Calculated properties

Task: estimate the DFT-PBEsol result for Hf$_3$O (R32, No. 155) (remark: doubtful).
Answer: volume per atom 16.6 Å3/atom

Q: What does DFT-PBEsol give for Ag2CuAsSe4 (Fmm2)?
A: The volume per atom is 23.8 Å3/atom.